Simulation summary

* V5OsSi2 in P-4m2: PET-OMat-S (machine-learned potential) shear modulus (Hill average) 120.8 GPa, Young's modulus (Hill average) 304.6 GPa, elastic constant C11 367.3 GPa, elastic constant C12 136.4 GPa, elastic constant C13 117.0 GPa, elastic constant C33 443.8 GPa
* tetragonal W7Ni in I4/mmm: MACE-MPA-0 (machine-learned potential) shear modulus (Hill average) 93.26 GPa, Young's modulus (Hill average) 253.0 GPa, elastic constant C11 436.2 GPa, elastic constant C12 210.1 GPa, elastic constant C13 240.5 GPa, elastic constant C33 390.3 GPa
* wurtzite CdO in P6_3mc, wurtzite input cell: r2SCAN meta-GGA shear modulus (Hill average) 15.50 GPa, Young's modulus (Hill average) 44.24 GPa, elastic constant C11 141.4 GPa, elastic constant C12 109.6 GPa, elastic constant C13 93.61 GPa
* cubic Mg3Cu3P4 in P-43m: PET-OMat-S (machine-learned potential) shear modulus (Hill average) 23.59 GPa, Young's modulus (Hill average) 64.05 GPa, elastic constant C11 107.3 GPa, elastic constant C12 58.84 GPa, elastic constant C44 23.16 GPa, Poisson's ratio (Hill average) 0.358
* monoclinic Hf6Al2PN in C2/m: PET-OMat-S (machine-learned potential) shear modulus (Hill average) 67.53 GPa, Young's modulus (Hill average) 172.7 GPa, Poisson's ratio (Hill average) 0.278, longitudinal speed of sound in a polycrystal 4.557 km/s, transverse speed of sound in a polycrystal 2.525 km/s, elastic Debye temperature 317.6 K
* tetragonal Sn2Zn2SeTe3 in I4/mmm: PET-OMAD-S (machine-learned potential) shear modulus (Hill average) 23.86 GPa, Young's modulus (Hill average) 62.42 GPa, elastic constant C11 108.6 GPa, elastic constant C12 31.63 GPa, elastic constant C13 28.23 GPa, elastic constant C33 95.97 GPa
* cubic Pb3SnS4 in Pm-3m: PET-MAD-S 1.6 (machine-learned potential) shear modulus (Hill average) 27.98 GPa, Young's modulus (Hill average) 72.09 GPa, elastic constant C11 131.5 GPa, elastic constant C12 19.32 GPa, elastic constant C44 16.87 GPa, Poisson's ratio (Hill average) 0.288
* hexagonal FeCo3 in P6_3/mmc: EAM (force field) shear modulus (Hill average) 52.62 GPa, Young's modulus (Hill average) 143.2 GPa, elastic constant C11 230.4 GPa, elastic constant C12 161.3 GPa, elastic constant C13 107.0 GPa, elastic constant C33 334.3 GPa
* dolomite-type MgCdC2O6: DFT (PBEsol) shear modulus (Hill average) 49.50 GPa, Young's modulus (Hill average) 129.1 GPa, elastic constant C11 225.6 GPa, elastic constant C12 88.89 GPa, elastic constant C13 71.79 GPa
* orthorhombic Fe3Pt2PdNi6 in Pmm2: SevenNet-0 (machine-learned potential) shear modulus (Hill average) 48.72 GPa, Young's modulus (Hill average) 132.4 GPa, Poisson's ratio (Hill average) 0.358, longitudinal speed of sound in a polycrystal 4.388 km/s, transverse speed of sound in a polycrystal 2.061 km/s, elastic Debye temperature 299.5 K
* tetragonal Fe9Co2Ni in P4/mmm: MEAM (force field) shear modulus (Hill average) 72.10 GPa, Young's modulus (Hill average) 191.9 GPa, elastic constant C11 332.3 GPa, elastic constant C12 74.49 GPa, elastic constant C13 164.4 GPa, elastic constant C33 233.2 GPa
* monoclinic MgSiSe3 in C2/c: SevenNet-l3i5 (machine-learned potential) shear modulus (Hill average) 14.64 GPa, Young's modulus (Hill average) 38.56 GPa, Poisson's ratio (Hill average) 0.317, longitudinal speed of sound in a polycrystal 3.728 km/s, transverse speed of sound in a polycrystal 1.930 km/s, elastic Debye temperature 221.6 K
* trigonal Ti2WMoCo8 in P3m1: EAM (force field) shear modulus (Hill average) 63.61 GPa, Young's modulus (Hill average) 170.1 GPa, elastic constant C11 276.4 GPa, elastic constant C12 131.0 GPa, elastic constant C13 119.5 GPa, elastic constant C33 273.4 GPa
* Sc9Al3N2 in P-3m1: MACE-MPA-0 (machine-learned potential) shear modulus (Hill average) 58.97 GPa, Young's modulus (Hill average) 142.0 GPa, elastic constant C11 170.4 GPa, elastic constant C12 40.56 GPa, elastic constant C13 29.52 GPa, elastic constant C33 179.0 GPa
* orthorhombic HfRh5 in Cmmm: MACE-MPA-0 (machine-learned potential) shear modulus (Hill average) 110.7 GPa, Young's modulus (Hill average) 285.4 GPa, Poisson's ratio (Hill average) 0.289, longitudinal speed of sound in a polycrystal 5.392 km/s, transverse speed of sound in a polycrystal 2.936 km/s, elastic Debye temperature 395.9 K
* monoclinic YSc4InN6 in P2/m: PET-MAD-S 1.6 (machine-learned potential) shear modulus (Hill average) 134.4 GPa, Young's modulus (Hill average) 322.6 GPa, Poisson's ratio (Hill average) 0.200, longitudinal speed of sound in a polycrystal 8.178 km/s, transverse speed of sound in a polycrystal 5.008 km/s, elastic Debye temperature 717.5 K
* tetragonal La2TbAg in P4/mmm: MACE-MPA-0 (machine-learned potential) shear modulus (Hill average) 15.10 GPa, Young's modulus (Hill average) 39.81 GPa, energy relative to the I4/mmm structure 30.19 meV/atom, Poisson's ratio (Hill average) 0.318, longitudinal speed of sound in a polycrystal 2.814 km/s, transverse speed of sound in a polycrystal 1.453 km/s
* orthorhombic TiGe3 in Cmcm: MACE-MPA-0 (machine-learned potential) shear modulus (Hill average) 65.00 GPa, Young's modulus (Hill average) 161.9 GPa, Poisson's ratio (Hill average) 0.245, longitudinal speed of sound in a polycrystal 5.410 km/s, transverse speed of sound in a polycrystal 3.143 km/s, elastic Debye temperature 405.7 K
* orthorhombic Mg4CuSe5 in Immm: MACE-MPA-0 (machine-learned potential) shear modulus (Hill average) 17.62 GPa, Young's modulus (Hill average) 48.29 GPa, Poisson's ratio (Hill average) 0.370, longitudinal speed of sound in a polycrystal 4.337 km/s, transverse speed of sound in a polycrystal 1.968 km/s, elastic Debye temperature 242.2 K
* Nb5MoSn2 in P-4m2: PET-OMat-S (machine-learned potential) shear modulus (Hill average) 49.57 GPa, Young's modulus (Hill average) 134.8 GPa, elastic constant C11 229.6 GPa, elastic constant C12 131.2 GPa, elastic constant C13 115.3 GPa, elastic constant C33 252.0 GPa
* orthorhombic MgHg4Zn2S7 in Imm2: SevenNet-l3i5+D3(BJ) (machine-learned potential) shear modulus (Hill average) 15.11 GPa, Young's modulus (Hill average) 41.87 GPa, Poisson's ratio (Hill average) 0.386, longitudinal speed of sound in a polycrystal 3.689 km/s, transverse speed of sound in a polycrystal 1.590 km/s, elastic Debye temperature 186.8 K
* Pd2AgS4 in P2/m: MACE-MPA-0 (machine-learned potential) shear modulus (Hill average) 15.91 GPa, Young's modulus (Hill average) 44.42 GPa, Poisson's ratio (Hill average) 0.396, longitudinal speed of sound in a polycrystal 4.142 km/s, transverse speed of sound in a polycrystal 1.716 km/s, elastic Debye temperature 214.0 K
* BaCaY2O8 in Cm: MACE-MPA-0 (machine-learned potential) shear modulus (Hill average) 25.00 GPa, Young's modulus (Hill average) 66.71 GPa, Poisson's ratio (Hill average) 0.334, longitudinal speed of sound in a polycrystal 4.832 km/s, transverse speed of sound in a polycrystal 2.412 km/s, elastic Debye temperature 322.7 K
* rhombohedral Ca4ZnPb2 in R-3m, in the unit cell of Ca4HgPb2: N12 shear modulus (Hill average) 19.00 GPa, Young's modulus (Hill average) 46.29 GPa, elastic constant C11 53.78 GPa, elastic constant C12 15.83 GPa, elastic constant C13 12.67 GPa, elastic constant C33 56.68 GPa
* tetragonal WCo2Pt in P4/mmm: SevenNet-0 (machine-learned potential) shear modulus (Hill average) 84.97 GPa, Young's modulus (Hill average) 231.7 GPa, elastic constant C11 378.5 GPa, elastic constant C12 225.4 GPa, elastic constant C13 243.6 GPa, elastic constant C33 359.0 GPa
* tetragonal Ni2AgCu3 in P4/mmm: PET-OMat-S (machine-learned potential) shear modulus (Hill average) 45.76 GPa, Young's modulus (Hill average) 124.3 GPa, elastic constant C11 211.9 GPa, elastic constant C12 92.33 GPa, elastic constant C13 137.9 GPa, elastic constant C33 158.7 GPa
* orthorhombic K2Au2TiTe4 in C222: PET-MAD-S 1.6 (machine-learned potential) shear modulus (Hill average) 7.03 GPa, Young's modulus (Hill average) 19.35 GPa, Poisson's ratio (Hill average) 0.377, longitudinal speed of sound in a polycrystal 2.414 km/s, transverse speed of sound in a polycrystal 1.074 km/s, elastic Debye temperature 114.6 K
* Y3SbO6 in R-3: r2SCAN meta-GGA shear modulus (Hill average) 55.89 GPa, Young's modulus (Hill average) 148.4 GPa, elastic constant C11 225.2 GPa, elastic constant C12 91.67 GPa, elastic constant C13 114.8 GPa
* hexagonal RbLuTe2 in P6_3/mmc: MACE-MPA-0 (machine-learned potential) shear modulus (Hill average) 14.86 GPa, Young's modulus (Hill average) 37.73 GPa, elastic constant C11 45.31 GPa, elastic constant C12 16.22 GPa, elastic constant C13 17.58 GPa, elastic constant C33 52.66 GPa
* Sc2Rh4ZnAl in R-3m: PET-OMat-S (machine-learned potential) shear modulus (Hill average) 69.58 GPa, Young's modulus (Hill average) 181.2 GPa, elastic constant C11 246.3 GPa, elastic constant C12 107.6 GPa, elastic constant C13 104.5 GPa, elastic constant C33 250.0 GPa
* trigonal Hf3TiPd12 in P-3m1: SevenNet-0 (machine-learned potential) shear modulus (Hill average) 39.91 GPa, Young's modulus (Hill average) 111.2 GPa, elastic constant C11 238.9 GPa, elastic constant C12 144.6 GPa, elastic constant C13 137.5 GPa, elastic constant C33 234.5 GPa
* monoclinic LiNaBi2S4 in P2/m: DFT (PBEsol) shear modulus (Hill average) 26.73 GPa, Young's modulus (Hill average) 66.91 GPa, Poisson's ratio (Hill average) 0.251, longitudinal speed of sound in a polycrystal 3.866 km/s, transverse speed of sound in a polycrystal 2.228 km/s